DFT results

## antipolar orthorhombic (Pbca) Hf0.5Zr0.5O2 with Eu on 18.8% of the cation sites and compensating vacancies on 4.69% of the O sites, stress-free, one quasi-random Hf13Zr13Eu6O61 cell
PBEsol results
remark: not checked against measurements; the antipolar phase is strongly distorted; a more distorted form of the stress-free antipolar phase is lower
shortest edge length of the pseudo-cubic unit cell: 5.109 Å
intermediate edge length of the pseudocubic cell: 5.147 Å
longest pseudocubic lattice parameter: 5.231 Å

## Ba-substituted polar orthorhombic Hf₀.₅Zr₀.₅O₂ with Ba on 6.25% of cation sites and 3.12% of the O sites vacant to compensate it, clamped to the polar phase's (111) plane at +2% biaxial strain, in its own lowest orientation, one quasi-random Hf15Zr15Ba2O62 cell
r²SCAN results
remark: not checked against measurements; the best-oriented polar phase is strongly distorted
shortest edge length of the pseudo-cubic unit cell: 5.102 Å
intermediate edge length of the pseudocubic cell: 5.174 Å
longest pseudocubic lattice parameter: 5.309 Å